DFT results

CaCdAsH (space group P63mc, #186), +1.5% axial strain along [11-20] at fixed cross-section | DFT-PBEsol | lowest zone-center optical phonon frequency (negative if imaginary) 58.99 cm-1
Cd3ZnSe3Te (space group Pm), -2.4% biaxial strain in the (010) plane | DFT (r2SCAN) | lowest zone-center optical phonon frequency (negative if imaginary) 32.87 cm-1
Ta3VC2 (space group Pm, #6) | PET-OMAD-S (machine-learned potential) | lowest zone-center optical phonon frequency (negative if imaginary) 129.9 cm-1
Ba2OsBiO6 (space group R-3, #148), [1-100] axis strained uniaxially by +0.75% | hybrid DFT (HSE06) (remark: not the ground state) | lowest zone-center optical phonon frequency (negative if imaginary) 49.67 cm-1